Calculated properties

Calculations on Ga2Al3N5 [Imm2] (+2.25% shear strain between [001] and [100]) with HSE06 hybrid DFT yield a nearest-neighbor distance averaged over all atoms of 1.894 Å, a smallest first-neighbour distance of aluminum of 1.880 Å and a distance from Al to its farthest first-shell neighbor of 1.904 Å. With r²SCAN+rVV10, we obtain for α-SeSn [Pnma] (applied [100]–[010] shear of +2.4%) a nearest-neighbor distance averaged over all atoms of 2.755 Å, a smallest first-neighbour distance of selenium of 2.755 Å and a distance from Se to its farthest first-shell neighbor of 2.776 Å. Calculations on Mn4NbTi3 [Pmmm] (applied [010]–[100] shear of +4.5%) with r2SCAN meta-GGA yield a nearest-neighbor distance averaged over all atoms of 2.533 Å, a smallest first-neighbour distance of manganese of 2.533 Å and a distance from Mn to its farthest first-shell neighbor of 2.643 Å. Calculations on AsCu2Ga4PSe4 [C222] (keeping the Cu2Al4AsPSe4 lattice) with r2SCAN meta-GGA yield a nearest-neighbor distance averaged over all atoms of 2.384 Å and an average distance from the Ga site to its 4 nearest neighbors of 2.422 Å. Calculations on AlInLuZr [P4mm] (keeping the HfZrInAl lattice) with r2SCAN meta-GGA yield a nearest-neighbor distance averaged over all atoms of 2.975 Å and an average distance from the Lu site to its 12 nearest neighbors of 3.084 Å. With HSE06 hybrid DFT, we obtain for BaBiNaO6Ti [F-43m] (keeping the NaSrTiBiO6 lattice) a nearest-neighbor distance averaged over all atoms of 2.126 Å and an average distance from the Ba site to its 12 nearest neighbors of 2.824 Å. With DFT (PBEsol), we obtain for Hg3Pb2S6Sn [P3m1] (keeping the Pb2Cd3SnS6 lattice) a nearest-neighbor distance averaged over all atoms of 2.783 Å and an average distance from the Hg site to its 6 nearest neighbors of 2.760 Å. With r2SCAN meta-GGA, we obtain for Ta5NbMo6 [Immm] (-4.5% biaxial strain in the (100) plane, other dimensions held) a nearest-neighbor distance averaged over all atoms of 2.657 Å, a smallest first-neighbour distance of molybdenum of 2.654 Å and a distance from Mo to its farthest first-shell neighbor of 2.752 Å. With DFT (PBEsol), we obtain for Sc2Al3BN6 [R3] (on the lattice of Ga2Al3BN6) a nearest-neighbor distance averaged over all atoms of 1.769 Å and an average distance from the Sc site to its 4 nearest neighbors of 2.047 Å. With r²SCAN+rVV10, we obtain for C10HgMn2O10 [P-1] ((010) biaxial strain, ε∥ = +4.5%, ε⊥ = 0) a nearest-neighbor distance averaged over all atoms of 1.268 Å, a smallest first-neighbour distance of oxygen of 1.145 Å and a distance from O to its farthest first-shell neighbor of 1.148 Å. Calculations on Nb3Ru5Ti2 [P4/mmm] (applied [001]–[110] shear of +3%) with r2SCAN meta-GGA yield a nearest-neighbor distance averaged over all atoms of 2.647 Å, a smallest first-neighbour distance of ruthenium of 2.614 Å and a distance from Ru to its farthest first-shell neighbor of 3.334 Å. With r2SCAN meta-GGA, we obtain for Au2Ca5 [C2/c] (-3.6% [010] uniaxial strain, lateral dimensions fixed) a nearest-neighbor distance averaged over all atoms of 2.993 Å, a smallest first-neighbour distance of gold of 2.965 Å and a distance from Au to its farthest first-shell neighbor of 3.620 Å. Calculations on Nb3W5 [Im-3m] ((001) biaxial strain, ε∥ = -3.6%, ε⊥ = 0) with r2SCAN meta-GGA yield a nearest-neighbor distance averaged over all atoms of 2.714 Å, a smallest first-neighbour distance of tungsten of 2.714 Å and a distance from W to its farthest first-shell neighbor of 2.714 Å. Calculations on HfSi8Ta2Ti [P2] (applied [001]–[010] shear of +6.75%) with r2SCAN meta-GGA yield a nearest-neighbor distance averaged over all atoms of 2.534 Å, a smallest first-neighbour distance of tantalum of 2.596 Å and a distance from Ta to its farthest first-shell neighbor of 3.394 Å. Calculations on RhRu3 [Pmm2] (keeping the Ru3Co lattice) with r2SCAN meta-GGA yield a nearest-neighbor distance averaged over all atoms of 2.592 Å and an average distance from the Rh site to its 12 nearest neighbors of 2.633 Å. With HSE06 hybrid DFT, we obtain for GeMg2O6Sn3 [Cm] (keeping the Mg2CdSn3O6 lattice) a nearest-neighbor distance averaged over all atoms of 2.076 Å and an average distance from the Ge site to its 4 nearest neighbors of 2.089 Å. Calculations on VRe [P21/m] (+3% shear strain between [010] and [100]) with r2SCAN meta-GGA yield a nearest-neighbor distance averaged over all atoms of 2.561 Å, a smallest first-neighbour distance of rhenium of 2.561 Å and a distance from Re to its farthest first-shell neighbor of 3.076 Å. Calculations on Al2MoRh3 [P4/mmm] (+1.5% [001] uniaxial strain, lateral dimensions fixed) with r2SCAN meta-GGA yield a nearest-neighbor distance averaged over all atoms of 2.602 Å, a smallest first-neighbour distance of molybdenum of 2.770 Å and a distance from Mo to its farthest first-shell neighbor of 2.867 Å. Calculations on Bi2O2Se [I4/mmm] (applied [001]–[100] shear of +2.25%) with HSE06 hybrid DFT yield a nearest-neighbor distance averaged over all atoms of 2.475 Å, a smallest first-neighbour distance of selenium of 3.231 Å and a distance from Se to its farthest first-shell neighbor of 3.876 Å. Calculations on FeIr2Mo [P4/mmm] (+2.4% [001] uniaxial strain, lateral dimensions fixed) with r2SCAN meta-GGA yield a nearest-neighbor distance averaged over all atoms of 2.673 Å, a smallest first-neighbour distance of molybdenum of 2.673 Å and a distance from Mo to its farthest first-shell neighbor of 2.703 Å. Calculations on TlCoCl3 [P63/mmc] (spins 90° spiral) with DFT (PBEsol) yield a nearest-neighbor distance averaged over all atoms of 2.576 Å. Calculations on Nb2NiS4Se2 [C2/m] (applied [001]–[010] shear of +2.4%) with r²SCAN+D3(BJ) yield a nearest-neighbor distance averaged over all atoms of 2.339 Å, a smallest first-neighbour distance of sulfur of 2.172 Å and a distance from S to its farthest first-shell neighbor of 2.598 Å. With r²SCAN+D3(BJ), we obtain for VW2S6 [Cm] (on the lattice of TaW2S6) a nearest-neighbor distance averaged over all atoms of 2.386 Å and an average distance from the V site to its 6 nearest neighbors of 2.367 Å. Calculations on Br6GeK2 [I4/m] (keeping the K2GeCl6 lattice) with r2SCAN meta-GGA yield a nearest-neighbor distance averaged over all atoms of 2.623 Å and an average distance from the Br site to its first coordination shell of 2.447 Å.